DFT results

* Ga3AlP2As2 (Fmm2), neutral As vacancy, 32-atom cell: optB88-vdW (remark: doubtful) total magnetic moment per cell 0.497 μB, highest spin moment of any atom 0.058 μB
* gallium aluminum nitride Ga5AlN6 (Pmm2), neutral aluminum-site vacancy, 48-atom supercell: r²SCAN+rVV10 total magnetic moment per cell 3 μB, highest spin moment of any atom 0.561 μB